Simulation summary

At the r2SCAN level, a (100)-oriented surface of LiCa₄B₃N₆ (Im3̄m, #229) (remark: may be polar) shows a surface energy σ of 1.73 J m-2.
According to r2SCAN, Ba₆Y₂Al₄O₁₅ (P2/c, #13) has a G of 59 GPa and a Young's modulus of elasticity of 150 GPa. In experiments on Ba6Y2Al4O15 (phase not stated), the shear modulus is 52.9 GPa (ceramic) and the Young's modulus is 132.7 GPa (ceramic).